{"compound": "Na₃Tl₂Br₅", "space_group": "C2/m, #12", "method": "PET-MAD-S 1.6 (machine-learned potential)", "lowest optical phonon at the zone centre (negative if imaginary) [cm⁻¹]": 26.50}
{"compound": "Sc₃AuAl₂", "space_group": "P4/mmm, #123", "method": "DFT-PBEsol", "lowest optical phonon at the zone centre (negative if imaginary) [cm⁻¹]": 78.45}
{"compound": "Ta₂Mo₅", "space_group": "R3̄m, #166", "method": "DFT-PBEsol", "lowest optical phonon at the zone centre (negative if imaginary) [cm⁻¹]": 146.3}
{"compound": "V₈Ir", "space_group": "I4/mmm, #139", "method": "SevenNet-l3i5 (machine-learned potential)", "lowest optical phonon at the zone centre (negative if imaginary) [cm⁻¹]": 82.70}
{"compound": "Y2Pt6Si", "space_group": "C2/m", "method": "DFT-PBEsol", "lowest optical phonon at the zone centre (negative if imaginary) [cm⁻¹]": 55.59}
{"compound": "Ir₃Ni", "space_group": "P4/mmm, #123", "method": "DFT-PBEsol", "lowest optical phonon at the zone centre (negative if imaginary) [cm⁻¹]": 108.9}
{"compound": "ScNbGe", "space_group": "P4/nmm", "method": "PET-OMAD-S (machine-learned potential)", "lowest optical phonon at the zone centre (negative if imaginary) [cm⁻¹]": 122.7}
{"compound": "CoAl₃", "space_group": "P4₂/mnm, #136", "method": "DFT-PBEsol", "lowest optical phonon at the zone centre (negative if imaginary) [cm⁻¹]": 63.73}
{"compound": "Fe₇Co", "space_group": "I4/mmm, #139", "method": "MACE-MPA-0 (machine-learned potential)", "lowest optical phonon at the zone centre (negative if imaginary) [cm⁻¹]": 176.8}
{"compound": "NiCu₂Al", "space_group": "R3m, #160", "method": "EAM (force field)", "remark": "doubtful: it relaxed to a cell whose proportions differ from the given one's by over 8%", "lowest optical phonon at the zone centre (negative if imaginary) [cm⁻¹]": 61.10}
{"compound": "ZrPt4Pd", "space_group": "Cmcm", "method": "PET-OMAD-S (machine-learned potential)", "lowest optical phonon at the zone centre (negative if imaginary) [cm⁻¹]": 77.70}
{"compound": "Zn₃Se₂Te", "space_group": "Cc, #9", "method": "DFT-PBEsol", "lowest optical phonon at the zone centre (negative if imaginary) [cm⁻¹]": 47.97}
{"compound": "La₃PSe₂", "space_group": "Immm, #71", "method": "DFT-PBEsol", "lowest optical phonon at the zone centre (negative if imaginary) [cm⁻¹]": 76.49}
{"compound": "YFeF₆", "space_group": "C2/m, #12", "method": "DFT-PBEsol", "lowest optical phonon at the zone centre (negative if imaginary) [cm⁻¹]": 46.98}
{"compound": "CrV₂MoN₄", "space_group": "P3m1, #156", "method": "PET-OMat-S (machine-learned potential)", "lowest optical phonon at the zone centre (negative if imaginary) [cm⁻¹]": 137.7}
{"compound": "NaF₃", "space_group": "R3̄m, #166", "method": "DFT-PBEsol", "lowest optical phonon at the zone centre (negative if imaginary) [cm⁻¹]": 128.7, "mean electronic relative permittivity": 2.414, "long-wavelength refractive index (mean over directions)": 1.554, "birefringence (extraordinary less ordinary index)": 0.715}